## RhRuSc2 (space group Fm-3m), (111) face
r2SCAN+rVV10 results
workfunction: 3.8 eV

## Ir2MgPr2 (space group Immm), (011) face
r2SCAN results
workfunction: 3.3 eV

## Hf6C5N (space group C2/m), (10-1) face
r2SCAN results
workfunction: 3.5 eV

## AlTmSi (space group Cmcm), (130) face
r2SCAN results
workfunction: 4.0 eV

## Hf4ZrN5 (space group I4/m), (310) surface
r2SCAN results
workfunction: 2.1 eV

## Fe7Si4O16 (space group P21/c), (100) face
r2SCAN results
workfunction: 5.9 eV

## MnCoAl5 (space group P4/mmm), (101) surface
r2SCAN results
workfunction: 4.2 eV

## Os2Ta3 (space group I4/mmm), (103) face
r2SCAN results
workfunction: 4.0 eV